Calculated properties

crystal & symmetry & theory & remark & result \\
\hline
NaBaAgHfS$_{4}$ & P$\bar{4}$2$_{1}$m & r2SCAN & - & volume per atom 26 Å³ per atom \\
Os2As2TeSe & P-1 & PBEsol & - & enthalpy of formation -0.2 eV atom⁻¹ \\
NiCoPd$_{3}$Al & P$\bar{6}$m2 & PET-OMat-S (machine-learned potential) & - & enthalpy of formation -0.2 eV atom⁻¹ \\
Rb$_{2}$CaMgSb$_{2}$ & P$\bar{4}$m2 & mBJ & doubtful & harmonic mean of the directional hole effective masses 1.076 m0 \\